Computed values

r2SCAN meta-GGA run on YNiAu4 in F-43m finished: volume = 19 Å³ per atom
SevenNet-0 (machine-learned potential) run on CuAgAl₂Te₄ in P1, +2% isotropic strain within the (001) plane finished: volume = 30 Å³ per atom
CHGNet 0.3.0+D3(BJ) (machine-learned potential) run on Sr₂Ca₂SiGe in Imma (remark: doubtful: it relaxed to a cell whose proportions differ from the given one's by over 8%) finished: volume = 30 Å³ per atom
r2SCAN meta-GGA run on CoIn in C2/m finished: calculated band-gap energy = 0.0 eV
r2SCAN meta-GGA run on MgLa₂Cu₃Al₄ in P-4m2, -3.6% isotropic strain within the (100) plane finished: volume = 19 Å³ per atom
r2SCAN meta-GGA run on LuHfNO₂ in Imma, 2.5 GPa finished: calculated min. direct gap = 1.200 eV
mTASK run on Ba₂IrAu in R3m finished: mean Fermi velocity ⟨vF⟩ = 2.396 10⁵ m/s
OFR2 run on MgScRhPt in F-43m finished: volume = 16 Å³ per atom
r2SCAN meta-GGA run on RhAg₆ in I4/mmm finished: net magnetic moment μ = 0.1 Bohr magnetons per atom
GGA-PBEsol run on MgZrCo2 in Fm-3m finished: heat of formation = -0.2 eV per atom
GGA-PBEsol run on Bi2WO6 in C2/m, -3% biaxial strain in the (100) plane, other dimensions held finished: strain energy Es = 30.20 meV per atom, avg. in-plane stress (+ = tension) = -12.00 GPa
r2SCAN meta-GGA run on RhNi₃Cu₄ in I4/mmm, 5 GPa finished: lattice constant a = 3.531 angstrom, unit-cell edge length c = 14.31 angstrom, mass per unit volume = 9.924 g/cm^3, average nearest-neighbour interatomic distance = 2.472 angstrom, shortest Cu–X distance (X in the first shell) = 2.464 angstrom, longest Cu bond length in the first coordination shell = 2.560 angstrom
DFT-LDA run on AsNS₂F₆ in C2/m, 2 GPa finished: calculated min. direct gap = 2.456 eV
HSE06 hybrid DFT run on CsRbSn₂O₃ in R-3m, under +1.2% shear between [1-100] and [0001] finished: calculated band-gap energy = 1.8 eV
r2SCAN meta-GGA run on WFeRu₆ in P4/mmm, under +3.38% shear between [001] and [110] (remark: not the ground state) finished: near-Fermi-level density of states (DOS, window half-width ≈ 0.4 eV) = 1.101 states/eV per atom, largest local magnetic moment (spin contribution) = 2.945 μ_B, strain energy Es = 9.308 meV per atom, shearing stress = 6.460 GPa
GGA-PBEsol run on Ag₂SiO₃ in P2₁2₁2₁, +0.75% isotropic strain within the (001) plane finished: calculated band-gap energy = 0.6 eV